DFT-LDA gives a freestanding sheet of Ge$_{6}$S$_{3}$Se$_{5}$Sn$_{2}$ a calculated band-gap energy of 0.83 eV.

r²SCAN predicts that a (010) slab of monoclinic zirconia (7.8 Å film) has a surface formation energy of 2.59 J/m². Experimentally, ZrO2 (monoclinic, P21/c) has a mean surface energy of 1.9 J/m² (surface enthalpy, derived from experimental data).

GGA-PBEsol gives a (010) slab of monoclinic GeSb$_{2}$SnTe$_{5}$ (Cm) (6.1 Å film) a surface formation energy of 0.18 J/m².

WC predicts that orthorhombic AlBMg$_{3}$S$_{6}$ (Pmn2$_{1}$) has a calculated band-gap energy of 2.44 eV.